Mg<sub>5</sub>BaSb<sub>4</sub> (P-3m1, No. 164) by r²SCAN+SOC (remark: The undoped crystal's own electrons and holes change the coefficient by 10 μV/K or more up to 10¹⁸ per cm³ at 600 K and up to 10¹⁹ at 900 K, and the second set's often at heavier doping and lower temperature too. Those values, of which some even have their sign reversed, hang on the gap, and on giving electrons and holes the same relaxation time. r2SCAN usually makes a gap too narrow. HSE06 gives these bands a gap of 0.65 eV) -> 300 K thermoelectric power (TEP) without doping -80 μV K⁻¹
PtGeSe<sub>3</sub> (C2/m, No. 12) by HSE06+SOC -> Seebeck coefficient S of the undoped material in its most conductive direction at 600 K -314 μV K⁻¹, intrinsic S at T = 600 K along the principal axis with the second-largest σ -801 μV K⁻¹, undoped Seebeck coefficient along the third-best conducting direction at 600 K -240 μV K⁻¹